Computed values

Within r²SCAN+rVV10, the band of the symmetric Mo-Cl stretch of Cl bonded to Mo (one mode per cell) at the reacting site before the step O-MoCl4* + SiH4 → O-MoHCl3* + SiH3Cl (earlier: MoCl5 binds at O-H and loses Cl as HCl) on α-cristobalite SiO2(101) surface with 4.9 single silanol groups per nm² (1.6 nm² cell) (remark: not checked against measurements) is found to have an infrared intensity (per cell, field normal to the surface) of 19 km/mol.